Simulation summary

| crystal | system | theory | remark | ΔEB(Si 2p3/2) relative to Si bound to 2 F in SiF₂(g), with the adsorbate-free work function φ added to the Fermi-referenced EB [eV] | initial-state contribution to ΔCEBE(Si 2p3/2) w.r.t. Si bonded to 2 F in an isolated SiF₂ molecule, with the work function φ of the adsorbate-free slab added [eV] | screening contribution to the Si 2p3/2 binding energy shift with respect to Si bound to 2 F in gaseous SiF₂, with the work function of the adsorbate-free surface added [eV] |
|---|---|---|---|---|---|---|
| bare RuAl(110) | Si atom (bonded to 2 F, and to 2 Ru of the surface) of intact adsorbed SiF2, coverage 1.00 per nm² | r2SCAN ΔSCF on r2SCAN+rVV10 geometries | not checked against measurements | -5.15 | -0.69 | -4.46 |